Calculated properties

formula  space group  functional  linear dichroism of the O K edge [Mb]  depth of the O K edge's first peak under the conduction band by the Bethe-Salpeter equation [eV]
Ba3V2O8  R-3m  BSE on r2SCAN  1.54  2.8
orthorhombic Ce(AsO4)F  Pnma  BSE on r2SCAN  2.10  1.3
orthorhombic DyAlO3  -  BSE on r2SCAN  1.35  0.6
monoclinic Rb2BaO2 (rubidium barium oxide)  P21/c  BSE on r2SCAN  1.14  0.2
γ-TaON  -  BSE on r2SCAN  4.23  -0.4
K2Ti4O9  C2/m  BSE on r2SCAN  3.34  1.0
calcite-type AlBO3  R-3c  BSE on r2SCAN  2.72  2.7
calcite CaCO3  R-3c  BSE on r2SCAN  5.46  4.2
tetragonal ZnBeO2 (zinc beryllium oxide)  I-42d  BSE on r2SCAN  0.63  -1.1
trigonal NaNiIO6  P312  BSE on r2SCAN  0.54  2.0
orthorhombic CrO3 (chromium oxide)  Ama2  BSE on r2SCAN  2.99  1.7
rhombohedral RbIO3  R3m  BSE on r2SCAN  1.07  1.7
Nd4Cu2O7  C2/m  BSE on r2SCAN  3.24  0.2
monoclinic ZrW2O8 (zirconium tungsten oxide)  C2/c  BSE on r2SCAN  1.87  1.3
double perovskite Sr2LuBiO6  -  BSE on r2SCAN  4.41  1.6
orthorhombic Ti3Sn7O20 (titanium tin oxide)  Cmmm  BSE on r2SCAN  2.27  0.9
BaBiO(BO3)  Pnma  BSE on r2SCAN  1.92  1.6
monoclinic InTaO3 (indium tantalum oxide)  C2/m  BSE on r2SCAN  2.31  -0.1
LiDyOSe  P4/nmm  BSE on r2SCAN  1.01  -2.1
monoclinic CdMoO2(PO4)  P21/c  BSE on r2SCAN  1.31  1.5
triclinic Sr6Nb2O11 (strontium niobium oxide)  P1  BSE on r2SCAN  4.56  1.4
monoclinic Li5TaO5 (lithium tantalum oxide)  C2/m  BSE on r2SCAN  2.89  1.9
N-Nb2O5  C2/m  BSE on r2SCAN  3.91  0.6
tetragonal Ca2Ga2SiO6(OH)2  I-42m  BSE on r2SCAN  0.38  -1.2
švenekite (CaH4As2O8)  -  BSE on r2SCAN  7.86  2.7
CaPtO3  Cmcm  BSE on r2SCAN  5.74  1.3
wolframite-type ScTaO4  P2/c  BSE on r2SCAN  2.06  1.7
pyroxene-type BiGaO3  -  BSE on r2SCAN  1.64  -0.8
monoclinic DySnO3Cl  C2/m  BSE on r2SCAN  3.13  0.2
monoclinic HfTeO5  C2/c  BSE on r2SCAN  4.61  1.3
BaSrCeBiO6  P-1  BSE on r2SCAN  4.46  1.4
Ba3In2O6  I4/mmm  BSE on r2SCAN  1.09  -0.4